{"formula": "V4Al3", "sg": "I4/mmm", "case": "(100) surface plane, 6.2 Å thick film", "xc": "HISS", "work function [eV]": 3.39}
{"formula": "WRu2Zn", "sg": "Fm-3m", "case": "(110) surface, 4.3 Å film", "xc": "GGA-PBEsol", "work function [eV]": 4.94}
{"formula": "In2Al", "sg": "C2/c", "case": "(001) surface plane, 6.7 Å thick film", "xc": "r²SCAN", "work function [eV]": 4.12}
{"formula": "Nb2W2Mo3", "sg": "C2/m", "case": "(100) surface plane, 5.0 Å thick film", "xc": "r²SCAN", "work function [eV]": 4.02}
{"formula": "TiV2WN2", "sg": "Imm2", "case": "(010) surface, 4.2 Å film", "xc": "r²SCAN", "work function [eV]": 3.70}
{"formula": "NiAuSn2", "sg": "Pmmn", "case": "(100) surface plane, 7.7 Å thick film", "xc": "r2SCAN+rVV10", "work function [eV]": 4.51}
{"formula": "La3ZnIn2", "sg": "P4/mmm", "case": "(110) surface plane, 5.3 Å thick film", "xc": "HSE03+SOC", "work function [eV]": 2.94}
{"formula": "NbNiAl2", "sg": "P4/mmm", "case": "(110) surface plane, 8.0 Å thick film", "xc": "r2SCAN+rVV10", "work function [eV]": 4.48}
{"formula": "K2IrCl2Br4", "sg": "C2/m", "case": "(001) surface plane, 11.7 Å thick film", "xc": "r²SCAN", "work function [eV]": 6.02}
{"formula": "WIr3Co2", "sg": "C2/m", "case": "(110) surface plane, 7.6 Å thick film", "xc": "HSE06", "work function [eV]": 4.71}
{"formula": "full-Heusler ZrNi2Ga", "case": "(110) surface plane, 8.5 Å thick film", "xc": "BEEF-vdW", "work function [eV]": 4.06}
{"formula": "B3N2As", "sg": "I-4m2", "case": "(100) surface plane, 5.7 Å thick film", "xc": "LAK", "remark": "doubtful", "work function [eV]": 3.78}
{"formula": "V2CGe", "sg": "P63/mmc", "case": "(11-20) surface plane, 4.5 Å thick film", "xc": "r²SCAN", "work function [eV]": 4.32}
{"formula": "SrAg2GaGe", "sg": "I4mm", "case": "(100) surface plane, 6.7 Å thick film", "xc": "r²SCAN", "work function [eV]": 3.81}
{"formula": "FeCo4Ni7", "sg": "P-1", "case": "(001) surface plane, 18.0 Å thick film", "xc": "HSE03", "work function [eV]": 4.41}
{"formula": "CaCoSb2", "case": "(101) slab, thickness t ≈ 8 Å (ordered-cell indices), P substitution at the outermost Sb sites", "xc": "LDA", "work function [eV]": 4.39}
{"formula": "SrLaSi3", "sg": "Cmcm", "case": "(001) surface plane, 14.1 Å thick film", "xc": "r²SCAN", "work function [eV]": 2.99}
{"formula": "Hf5In3", "sg": "P4/mmm", "case": "(110) surface plane, 10.9 Å thick film", "xc": "BLYP", "work function [eV]": 3.20}
{"formula": "LaPtAuSi2", "case": "(100) slab, thickness t ≈ 11 Å (ordered-cell indices), Zn substitution at the outermost Au sites", "xc": "HSE06", "work function [eV]": 4.15}
{"formula": "HfPtPd2", "sg": "I4/mmm", "case": "(100) surface plane, 9.9 Å thick film", "xc": "BEEF-vdW", "work function [eV]": 4.51}
{"formula": "HfZr2NbN4", "sg": "R-3m", "case": "(11-20) surface plane, 8.0 Å thick film", "xc": "GGA-PBEsol", "work function [eV]": 3.29}
{"formula": "K3Sb2", "sg": "C2/c", "case": "(110) surface plane, 19.3 Å thick film", "xc": "GGA-PBEsol", "work function [eV]": 1.92}
{"formula": "NiAu2", "sg": "I4/mmm", "case": "(110) surface plane, 4.0 Å thick film", "xc": "PBEsol+SOC", "work function [eV]": 5.43}
{"formula": "Nb3WMo6", "sg": "P21/m", "case": "(010) surface plane, 6.7 Å thick film", "xc": "r²SCAN", "work function [eV]": 4.66}